DFT results

DFT (LDA) gives the (11-20) GaAl2As3 surface (#156) (4.0 Å thick layer) a valence band maximum below the vacuum level of 5.55 eV.
DFT (LDA) predicts that the (001) SnF2 surface (#92) (8.5 Å thick layer) has a valence band maximum below the vacuum level of 5.95 eV.
DFT (PBE) predicts that the (010) Ta2O5 surface (#59) (13.0 Å thick layer) has a valence band maximum below the vacuum level of 5.41 eV.
DFT (PBE) gives sulfur substituting for selenium in a sheet of GeSe (1/18 substitution) a valence band maximum below the vacuum level of 4.53 eV.